Computed values

We ran DFT-LDA on tetragonal (P42/nmc) HfO2 with La on 6.25% of the cation sites and compensating vacancies on 1.56% of the O sites (clamped to the polar phase's (001) plane at -3% biaxial strain, in its own lowest orientation, one quasi-random Hf30La2O63 cell) (remark: the same calculation in r2SCAN+rVV10 missed its lab check; the tetragonal cell is distorted, and is tetragonal only on average) and found that its ΔE relative to the polar Pca2_1 film is 18.2 meV per formula unit. We ran PBEsol ΔSCF on r2SCAN geometries on Ga on Al's site next to Sc on Al's site in wurtzite AlN in P63mc (charge 0, atom: Sc with 4 N at 2.04 to 2.07 Å, part of the defect) (remark: such values missed their lab check, which had only other elements) and found that its ΔEB(Sc 2p) relative to Sc_Al (q = 0) is -0.03 eV. When the formation of Ir(CH2CHCH2)(CO)2* and CO* from Ir(CH2CHCH2)(CO)3* on iridium (111) precovered with NH at an areal density of 5.6 × 10¹⁴ cm⁻² (supercell area of 1.61 nm²) is calculated with optB88-vdW//rev-vdW-DF2 (remark: the same calculation in rev-vdW-DF2 missed its lab check on clean surfaces' barriers; the layer has a lower arrangement that the search missed; the layer rearranges into a higher form than its reference, and a lower one may exist; the search may have missed a lower arrangement of the layer; the clean surface's value is doubtful; it binds differently on the clean surface), the transition-state destabilization relative to the clean surface, both energies referenced to the gas (positive = less stable) is 1.03 eV. We ran PBEsol on HSE06 geometries on the Sc(Zr)–N(O) pair in monoclinic ZrO2 in P2_1/c (charge +1, spin 1/2, on the O site with 3 Zr at a mean 2.09 Å, about C1 symmetry, nucleus: Zr with 6 O at 2.06 to 2.27 Å and 1 N at 2.25 Å, 2.25 Å from the atom with the most spin) (remark: the isotropic part lacks core polarization) and found that its anisotropic component (A∥ − A_iso)/2 of the ⁹¹Zr hyperfine tensor is 0.63 MHz. We ran PBEsol on r2SCAN+rVV10 geometries on a t-ZrO2 (101) slab in vacuum (P42/nmc, 6 cation layers) (indices referred to a 3.6 × 3.6 × 5.2 Å cell, clean surfaces, 1 Zn substituting for Zr and 1 O vacancy per 45 Å² surface cell, dopants in the second cation layer from the surface) (remark: the same calculation in r2SCAN+rVV10 missed its lab check; the doped film is only metastable with the dopants in the middle; includes a rearrangement of a face with the dopants in the middle) and found that its zinc segregation energy relative to the mid-slab position, negative values favorable is -1.047 eV per Zn. We ran LAK on r2SCAN geometries on an O atom (bonded to 3 Ga at 1.83 to 1.92 Å) in amorphous phase of In-Ga-Zn-O with 2:3:1 cation stoichiometry (quenched sample no. 8, free of defects) (remark: such values missed their lab check; a learned potential made the glass) and found that its electric quadrupole coupling constant C_Q of the O-17 nucleus is 5.08 MHz. We ran r²SCAN on GaAlAs2 (P-4m2) with Mg on 3.12% of the Al sites (3.4×10²⁰ cm⁻³) (ordered alloy, periodic array of neutral dopants, at the undoped r2SCAN lattice, no spin-orbit coupling) (remark: not checked against measurements) and found that its doped-to-undoped band velocity ratio at the Fermi surface, corrected for supercell band folding is 0.94, its unfolded spectral weight at the Fermi level is 90 %, its projection of the band onto Mg atoms at the Fermi surface is 0.6 % and its host band weight on the substitution site before doping (at the Fermi surface) is 0.2 %. We ran LC-ωPBE-D3(BJ)/SMD//B3LYP-D4 on the reaction in which aqueous H2O2 retains its O–O bond while splitting the Hf–N bond of a HfF3-NHHf(OH)3 cluster mimicking an oxidized hafnium nitride surface (3 additional explicit water molecules, 1 M etchant, pathway in which the metal first binds the incoming group) (remark: this method missed its lab check; the metal has fewer neighbors than in many solids, so may react far more easily than its film; the metal may hold too few waters; ωB97M-V's barriers on metals are below measured ones; forms with a further bridge, which can be much lower, were left out) and found that its effective activation Gibbs energy at 25 °C (maximum rise above the lowest preceding minimum, reactants included) is 73.7 kJ mol⁻¹ and its log10 of the per-bond transition state theory rate in s⁻¹ at 25 °C in 1 M etchant is -0.1.